Calculated properties

compound  space group  case  method  remark  surface energy [J/m2]
Ru$_2$V$_5$ (001) surface  C2/m  thickness t = 13.1 Å  PET-OMAD-S (machine-learned potential)  -  3.01
BaTlAs  P3m1  (11-20) surface, 9.2 Å film  DFT-LDA  doubtful: it includes the strain energy of another functional's geometry  0.58